{"compound": "Ni3Ti", "space_group": "Pm-3m", "system": "cell parameters taken from FeNi3", "method": "EAM (force field)", "polycrystalline longitudinal sound velocity [km/s]": 6.738, "shear sound speed (polycrystalline) [km/s]": 3.452, "Debye temperature ΘD from the average sound velocity [K]": 516.0}
{"compound": "Zr2Hf2C3N", "space_group": "R3m", "method": "GGA-PBEsol", "a-axis lattice constant [Å]": 3.265, "length of lattice vector c [Å]": 31.93, "D_calc [g/cm³]": 9.960, "mean nearest-neighbor separation [Å]": 2.281, "smallest first-neighbour distance of zirconium [Å]": 2.269, "distance from Zr to its farthest first-shell neighbor [Å]": 2.348}
{"compound": "CuAu-ordered AlGaAs2", "system": "(001) in-plane biaxial strain of +2%", "method": "GGA-PBEsol", "energy difference ΔE with respect to the unstrained lattice [meV atom⁻¹]": 5.982, "⟨σ∥⟩ (tension positive) [GPa]": 2.061}
{"compound": "MnSmBaO4", "space_group": "Aem2", "method": "PBE+U", "a-axis lattice constant [Å]": 5.603, "lattice constant b [Å]": 5.501, "length of lattice vector c [Å]": 13.16}